Simulation summary

Formula, Symmetry, Theory, Volume [Å³ per atom]
Zr₅Sb₃As, P6₃/mcm, r2SCAN meta-GGA, 21.3